DFT results

AM05 run on Mg10GeBi (C2), +0.8% biaxial strain in the (001) plane finished: density of states within about 0.4 eV of the Fermi energy = 0.437 states/eV per atom, mean in-plane normal stress in the tension-positive convention = 0.487 GPa
PBEsol run on Fe6AgSn4 (R-3m) finished: density of states within about 0.4 eV of the Fermi energy = 0.685 states/eV per atom, near-E_F spin polarization = -33.52 %, maximum local spin moment = 2.140 μ_B
LDA run on Hf2ZrVSe8 (P-3m1), +2% (0001) biaxial strain finished: density of states within about 0.4 eV of the Fermi energy = 0.356 states/eV per atom, near-E_F spin polarization = 52.50 %, maximum local spin moment = 1.254 μ_B
LDA run on MnFe2Ni3 (C2/m), -1.5% (100) biaxial strain finished: density of states within about 0.4 eV of the Fermi energy = 1.300 states/eV per atom, near-E_F spin polarization = 14.30 %, maximum local spin moment = 2.121 μ_B
PBE run on Cr2AlO4 (I41/amd) (remark: doubtful) finished: density of states within about 0.4 eV of the Fermi energy = 0.479 states/eV per atom
PBEsol run on Ti2GeSi3 (C222) finished: density of states within about 0.4 eV of the Fermi energy = 0.362 states/eV per atom
PBE run on ZrNbTi2O8 (C222), +0.8% biaxial strain in the (010) plane (remark: doubtful: the average over energy may be far from the value at the Fermi level itself, and can even change the other way) finished: density of states within about 0.4 eV of the Fermi energy = 0.351 states/eV per atom
LAK run on Hf3NbFe8 (P3m1), -1.6% uniaxial deformation along [0001] finished: density of states within about 0.4 eV of the Fermi energy = 0.523 states/eV per atom, near-E_F spin polarization = 16.86 %, maximum local spin moment = 2.589 μ_B
PBE run on VO2(B) (C2/m) finished: density of states within about 0.4 eV of the Fermi energy = 0.417 states/eV per atom, near-E_F spin polarization = 92.38 %, maximum local spin moment = 1.165 μ_B
PBEsol run on Li3Ti8O16 (P-4m2), under uniaxial strain of +3% in the [001] direction, other dimensions fixed finished: density of states within about 0.4 eV of the Fermi energy = 0.293 states/eV per atom, strain-induced change in total energy = 5.388 meV per atom, stress along the uniaxial loading direction (positive for tension) = 5.665 GPa
PBE run on Ta4MoN4Cl4 (P3m1) finished: density of states within about 0.4 eV of the Fermi energy = 0.463 states/eV per atom
PBE+D3(BJ) run on WTaS4 (P-3m1) (remark: doubtful) finished: density of states within about 0.4 eV of the Fermi energy = 0.319 states/eV per atom